Crystal  Space group  Case  Method  Remark  Result
Ge  -  Al_Ge-Ga_Ge, μ_tot(q = -1) = 1 μB, μ_tot(q = -2) = 0 μB  DD-r2SCAN  the pair isn't bound at some charges; from an extrapolated curve; such values missed their lab check  structural relaxation energy of the q = -1 state from the atomic positions of the q = -2 state 0.03 eV; S (q = -1, from the q = -2 geometry) 2.7
an O vacancy holding one H in amorphous Ga-Sn oxide (Ga:Sn = 1:1)  -  mean over sites, Fermi level at the conduction band minimum, against ½O2 and ½H2  HISS  a learned potential made the glass; not checked against measurements; some of its traps are shallow in r2SCAN, and may ionise in a larger cell; at some sites another trap is over 1 eV lower  defect formation energy E^f[X^q] for q = -1 4.32 eV
amorphous In-Ga-Zn oxide (In:Ga:Zn = 5:1:3)  -  In atom (neighbours O at 2.01, 2.09, 2.13, 2.14 and 2.32 Å; nearest metal In at 3.13 Å; 2.61 Å from the defect) at interstitial H (charge +1; as a hydroxyl; nearest metals Zn at 2.6 Å, In at 2.6 Å, In at 2.7 Å, In at 2.7 Å and In at 2.8 Å)  LAK on r2SCAN geometries  such values missed their lab check, which had only other elements; a learned potential made the glass  quadrupole coupling constant C_Q of ¹¹⁵In 238 MHz; η_Q 0.89
α-cristobalite SiO2(101) with 4.9 single silanols per nm²  -  band of the antisymmetric Hf-Cl stretch of Cl bonded to Hf (one mode per cell) at the reacting site after the step Sn-O-H* + HfCl4 → Sn-O-HfCl3* + HCl (earlier: SnCl4 binds at O-H and loses Cl as HCl, then H2O replaces the grafted group's Cl with OH, releasing HCl (three times)), 1.6 nm² cell  rev-vdW-DF2  such values missed their lab check in r2SCAN+rVV10; the product may have lower forms; less sure, as it couples to atoms that were held  harmonic frequency 310 cm-1
Al(C2H5)2(CH3O) + CH3OH → Al(C2H5)(CH3O)2 + C2H6 (gas-phase protonolysis)  -  -  transition-state theory with Eckart tunneling on ωB97M-V//ωB97X-D3(BJ)  this method missed its lab check on rates; overstated, as the saddle lies below the reactants  log10 P_rxn (per collision, T = 100 °C, high-pressure limit) -3.5; log10 P_rxn (per collision, T = 200 °C, high-pressure limit) -3.9; log10 P_rxn (per collision, T = 300 °C, high-pressure limit) -4.2; log10 P_rxn (per collision, T = 400 °C, high-pressure limit) -4.4
bare monoclinic ZrO2(001) substrate  -  ordered monolayer of the sulfonic acid C6H6O3S (R-SO3H → RSO3* + H*, R = phenyl, H* on a surface anion), molecular coverage 2.48 nm⁻², 2 per periodic cell  rev-vdW-DF2  this kind of calculation missed its lab check; such changes were mostly too negative; the surface may rebuild to a lower form; includes a rearrangement of the surface  work function shift relative to the uncoated surface, from the vacuum potential step in the absence of band bending -0.96 eV
Co(CH3CH(CH3)NCHCNCH(CH3)CH3) adsorbed on Co/Si-terminated CoSi2(110)  -  -  rev-vdW-DF2  -  Bader charge on the adsorbate (net) -1.44 e; ΔΦ upon adsorption (1 adsorbate per 1.62 nm²) -0.85 eV; top harmonic vibrational frequency of the adsorbed species 3030 cm-1
argutite (GeO2)  -  Si_O  r2SCAN  -  Bader charge on Si for defect charge state q = +6 3.33 e; Bader charge on Si for defect charge state q = +4 2.10 e
amorphous 10:1:1 indium-gallium-zinc oxide  -  O atom (bonded to 3 In and 1 Zn; 3.84 Å from the defect) at interstitial H (charge -1; as a hydroxyl; nearest metals In at 2.4 Å, In at 2.7 Å, In at 2.8 Å, Ga at 2.9 Å and In at 3.4 Å)  HSE06 on r2SCAN geometries  such values missed their lab check; a learned potential made the glass; the structure isn't a minimum in HSE06; it may ionize in a larger cell; metals trap two of the electrons, and in HSE06 such forms are almost never as stable as charge +1; includes a lasting rearrangement of the glass  C_Q(¹⁷O) 3.70 MHz
silicon and cerium co-doped ZrO2, monoclinic P21/c polymorph, 3.12% and 3.12% of cation sites respectively  -  fully relaxed Zr30SiCeO64 supercell, one special quasi-random structure  HSE06  not checked against measurements  calculated bandgap energy (counting any defect levels) 4.26 eV
CuI adsorbed on Al-terminated θ-CuAl2(001) precovered with 15.7 Al per nm²  -  1.46 nm² cell  rev-vdW-DF2  this method missed its lab check on clean surfaces; the surface itself rearranges; it may split as it lands  adsorption energy E_ads (negative = bound) -3.44 eV; E_ads − E_ads(clean surface), positive if weaker -0.25 eV
amorphous 2:3:1 indium-gallium-zinc oxide  -  Ga atom (bonded to 6 O; 3.31 Å from the defect) at interstitial H (charge -1; as H on metal; nearest metals Ga at 1.5 Å, Ga at 2.4 Å, Ga at 2.8 Å, Ga at 3.1 Å and Ga at 3.3 Å)  HSE06 on r2SCAN geometries  such values missed their lab check; a learned potential made the glass; usually not the lowest form at this charge; includes a lasting rearrangement of the glass  ⁷¹Ga quadrupolar coupling constant C_Q -13.4 MHz
a single Zr adatom at a close-packed step of Ag(100)  -  -  transition-state theory on r2SCAN+rVV10  this method missed its lab check on barriers; the adatom is metastable, as it's lower once it enters or rearranges the surface; functionals disagree on its spin; the prefactor is assumed, and may be tenfold off  interlayer mass-transport rate per path, exchange mechanism, downward, at 25 °C 8.4e+08 s⁻¹; interlayer mass-transport rate per path, exchange mechanism, downward, at 100 °C 4.3e+09 s⁻¹; interlayer mass-transport rate per path, exchange mechanism, downward, at 250 °C 2.8e+10 s⁻¹; interlayer mass-transport rate per path, exchange mechanism, downward, at 400 °C 7.8e+10 s⁻¹
Au atom dissolved interstitially in amorphous W50Si20N30  -  initial guess: largest voids, structure relaxed, mean across sites  r2SCAN  this method missed its lab check; a learned potential made the glass; single hops understate the barrier to diffusion  energy barrier of the most facile single hop 1.89 eV
H2O adsorbed on the (0001) surface of ruthenium precovered with 1.3 hfac per nm²  -  1.59 nm² cell, hfac: hexafluoroacetylacetonate  r2SCAN+rVV10//rev-vdW-DF2  the same calculation in rev-vdW-DF2 missed its lab check on clean surfaces  adsorption energy E_ads (negative = bound) -1.34 eV
Ru2Al3  I4/mmm  silver diffusion via vacancies, replacing aluminum, with an aluminum-site vacancy as its partner  optB86b-vdW on r2SCAN geometries  not checked against measurements; an upper bound; activation energies built on it missed their lab check  barrier to migration parallel to the (001) plane 0.98 eV; upper bound on the barrier to 3D long-range migration, E_m 2.46 eV; maximum saddle-point energy of the dopant-moving jumps, with the lowest dopant–vacancy pair as zero 0.12 eV
TaCl5 adsorbed on fluorinated β-Ga2O3(010), with 2.9 terminal F and 8.7 bridging F per nm²  -  coverage 0.73 per nm², intact  rev-vdW-DF2//r2SCAN+rVV10  not checked against measurements; the surface is metastable, as it has a lower form  adsorption energy (negative if bound) -1.69 eV
amorphous In-Zn-O with In:Zn = 1:1  -  O atom (bonded to 4 In; 3.00 Å from the defect) at an O vacancy (charge 0; the missing O was bonded to 2 In and 2 Zn; nearest metals In at 1.7 Å, In at 2.0 Å, Zn at 2.1 Å, Zn at 2.5 Å and In at 3.6 Å)  LAK on r2SCAN geometries  such values missed their lab check; a learned potential made the glass  C_Q(¹⁷O) -1.72 MHz
SiH2Cl2 adsorbed on hydroxylated α-Al2O3(1-102), with 4.1 terminal OH and 4.1 bridging OH per nm²  -  coverage 0.82 per nm², intact  r2SCAN+rVV10  at best metastable, as a reacted form is lower in r2SCAN+rVV10  slab deformation energy 1.77 eV; adsorbate preparation energy 3.07 eV; interaction energy of adsorbate and substrate frozen in their adsorbed geometries -6.47 eV; non-local dispersion part of the adsorption energy -0.50 eV; ΔZPE of adsorption 0.07 eV; top harmonic vibrational wavenumber of the adsorbate 2362 cm-1
Hf(NH2)F3* + H* → Hf(NH2)F2* + HF* on HfN(100) (Hf/N termination)  -  -  rev-vdW-DF2  a lower path, on which other bonds change too, may exist; freeing the products takes more than this barrier; a much lower path may exist; the saddle is mainly another motion than the bond's breaking; a reactant or product has no intact minimum  Hf-F bond length in the transition state (breaking bond) 3.06 Å; fluorine-hydrogen distance in the activated complex (bond being formed) 0.96 Å; abs(ν_imag) at the TS, rigid slab 212 cm-1; net adsorbate charge at the transition state from Bader analysis -0.49 e; ZPE difference between transition state and initial state 0.07 eV
Si-rich a-SiN:H with 13 at.% H (Si52N56H16 model)  -  reaction Si-N + HCl → Si-Cl + H-N of one molecule with one Si-N bond, one Si–N bond (1.76 Å) chosen for a low-lying TS, with 3 N and 1 Si around the attacked Si and 3 Si around the leaving N, whose other bonds lie at 106° and 117° to it  r2SCAN+rVV10  the glass is a bond-switching model  zero-point vibrational energy correction for the pre-reactive complex with respect to the separated molecule and glass 0.05 eV
reaction Mo((CH3)3CN)2(N(CH3)2)2* → Mo((CH3)3CN)2(N(CH3)2)* + N(CH3)2* on Mo(110) precovered with 9.1 CO per nm²  -  cell cross-section 1.75 nm^2  harmonic transition-state theory on r2SCAN+rVV10//rev-vdW-DF2  the same calculation in rev-vdW-DF2 missed its lab check on clean surfaces' barriers; may be too fast, as any rise to the separated fragments isn't counted  log10(k_1/s⁻¹), forward step, T = 200 °C 12.6; log10(k_1/s⁻¹), forward step, T = 300 °C 12.6; log10(k_1/s⁻¹), forward step, T = 400 °C 12.7
baddeleyite-type HfO2  -  Zr_Hf-N_i, charge -1, on the O site with 3 Hf at 2.04 to 2.14 Å, atom: N with 1 O at 1.51 Å, 2 Hf at 2.11 to 2.20 Å and 1 Zr at 2.22 Å, part of the defect  PBEsol ΔSCF on r2SCAN geometries  such values missed their lab check  N 1s XPS chemical shift vs. N on the O site (q = -1) 2.04 eV
InGaZnO4 in the amorphous state  -  O atom (bonded to 1 In and 3 Zn; 3.48 Å from the defect) at interstitial H (charge +1; as a hydroxyl; nearest metals Zn at 2.6 Å, In at 2.6 Å, Ga at 2.6 Å, In at 2.7 Å and Zn at 2.8 Å)  LAK on r2SCAN geometries  such values missed their lab check; a learned potential made the glass; includes a lasting rearrangement of the glass  C_Q(¹⁷O) -2.14 MHz
AlN  -  Si_Al-Zn_Al, charge 0, C1 symmetry, atom: the defect's Si, with 4 N as neighbours  HSE06 at r2SCAN's lattice  -  Einstein frequency along the stiffest axis (all other atoms fixed) 591 cm-1
amorphous In-Zn-O with In:Zn = 1:5  -  Zn atom (with a share of the trapped electrons; neighbours O at 1.91, 1.96 and 2.37 Å; nearest metal Zn at 2.43 Å; 1.7 Å from the defect) at an O vacancy (charge 0; the missing O was bonded to 4 Zn; nearest metals Zn at 1.6 Å, Zn at 1.7 Å, Zn at 1.8 Å, Zn at 2.5 Å and In at 3.0 Å)  r2SCAN  not checked against measurements; a learned potential made the glass; it may ionize in a larger cell; with the core hole its sign may differ  Zn 1s BE shift (initial state only) vs. mean Zn BE of the defect-free film 0.90 eV; initial-state Zn 1s core-level binding energy shift relative to the same atom in the defect-free structure 0.86 eV
zinc blende AlP  F-43m  Zn_i, charge state +2, free-carrier scattering neglected, defect concentration 1 × 10²⁰ cm⁻³  PBEsol (partly with r2SCAN force constants) + T-matrix and Boltzmann transport  the same calculation in r2SCAN missed its lab check on dopants that give free carriers; the defect's scattering is probably a little low  ⟨τ_ph-def⁻¹⟩ at 1 THz 0.32 ns⁻¹; ⟨τ_ph-def⁻¹⟩ at 1.5 THz 2.4 ns⁻¹; ⟨τ_ph-def⁻¹⟩ at 2 THz 15 ns⁻¹; ⟨τ_ph-def⁻¹⟩ at 3 THz 150 ns⁻¹; ⟨τ_ph-def⁻¹⟩ at 4 THz 110 ns⁻¹; ⟨τ_ph-def⁻¹⟩ at 6 THz 150 ns⁻¹
the reaction Al(Me-amd)Cl2* → Al(Me-amd)Cl* + Cl* on Al/Cu-terminated η2-CuAl(001) (axes b < c < a)  -  Me-amd: N,N'-dimethylacetamidinate  optB88-vdW//rev-vdW-DF2  this method puts whole depositions too far uphill  reaction energy with each species adsorbed separately -0.63 eV
the reaction AlI3* → AlI2* + I* on Al/Rh-terminated RhAl(110) precovered with 3.0 PF3 per nm²  -  1.01 nm² cell  optB88-vdW//rev-vdW-DF2  the same calculation in rev-vdW-DF2 missed its lab check on clean surfaces' barriers; the layer rearranges into a higher form than its reference, and a lower one may exist; no saddle, as the path falls straight to the products  apparent activation energy along the proposed path, relative to the reactant in the gas phase -2.47 eV
ZrSiO4 in the amorphous state  -  reaction Zr-O + NH3 → Zr-NH2 + H-O of one molecule with one Zr-O bond, breaking one 1.93 Å bond picked so that both TS and product lie low in energy, where the target Zr has 7 bonds to O and the outgoing O has 2 to Zr meeting at 116°  r2SCAN on r2SCAN+rVV10 geometries  not checked against measurements; a learned potential made the glass; other bonds change too; the search is unsure in glasses with a metal  E(pre-reaction complex) − E(empty glass) − E(free molecule) -0.52 eV
the reaction H2O* + F* → HF* + OH* on Ir(100)  -  -  rev-vdW-DF2  not checked against measurements  reaction energy with each species adsorbed separately 0.02 eV
(0001)-oriented β-Si3N4 with 6.0 NH2 and 6.0 NH surface species per nm²  -  band of the C-C stretch of CH2 bonded to C and Ru (mixed with the umbrella of CH3 bonded to C; scissor of CH2 bonded to C and Ru; the higher in wavenumber of 2 such; one mode per cell) at the reacting site after the step Ru(dmbd)(CO)3 → Ru(dmbd)(CO)2* + CO (dmbd = 2,3-dimethylbutadiene), supercell cross-section 1.5 nm²  rev-vdW-DF2  such values missed their lab check in r2SCAN+rVV10; the product may have lower forms  harmonic frequency 1311 cm-1